r²SCAN+D3(BJ)+SOC gives the AgAuPdSn(11-20) surface (space group P3m1, No. 156) (t_film = 4.6 Å) (remark: doubtful: it includes the strain energy of another functional's geometry) a surface energy of 1.10 J/m2.
PET-MAD-S 1.6 (machine-learned potential) predicts that the ordered Mg0.4Zn0.6S0.8Se0.2(100) surface (space group I-4m2, No. 119) (t_film = 7.8 Å) has a surface energy of 0.55 J/m2.
rMS-RPBEl gives the MgZrTiO5(001) surface (space group C2/m, No. 12) (t_film = 10.2 Å) a surface energy of 1.28 J/m2.
r²SCAN+SOC gives the ordered Mg0.4Cd0.6Se0.4Te0.6(010) surface (space group Cm, No. 8) (t_film = 6.7 Å) (remark: doubtful: it includes the strain energy of another functional's geometry) a surface energy of 0.38 J/m2.
BEEF-vdW predicts that the Rb2PdH4(100) surface (space group P4_2/mnm, No. 136) (t_film = 14.5 Å) (remark: doubtful: it includes the strain energy of another functional's geometry) has a surface energy of 0.24 J/m2.
PET-OMAD-S (machine-learned potential) gives the Rb2K2BeAs2(11-20) surface (space group R-3m, No. 166) (t_film = 5.7 Å) a surface energy of 0.22 J/m2.
rMS-RPBEl predicts that the RuIr3(11-20) surface (space group R-3m, No. 166) (t_film = 12.1 Å) (remark: doubtful: it includes the strain energy of another functional's geometry) has a surface energy of 3.24 J/m2.
PBEsol gives the Sr2OTe(010) surface (space group Cmcm, No. 63) (t_film = 14.6 Å) a surface energy of 0.52 J/m2.
HSEsol predicts that the TiV2Mo(110) surface (space group Fm-3m, No. 225) (t_film = 8.6 Å) (remark: doubtful: it includes the strain energy of another functional's geometry) has a surface energy of 2.56 J/m2.
r²SCAN predicts that the (11-20) surface of InAl3P2Sb2 (space group R3m) (10.5 Å film) has a surface energy of 0.62 J/m2.
HISS predicts that the Mn3B2(101) surface (space group P4/mbm, No. 127) (t_film = 7.7 Å) (remark: doubtful: it includes the strain energy of another functional's geometry) has a surface energy of 2.27 J/m2.
HSE12s predicts that the Zr2InN(11-20) surface (space group R-3m, No. 166) (t_film = 8.1 Å) (remark: doubtful: it includes the strain energy of another functional's geometry) has a surface energy of 1.71 J/m2.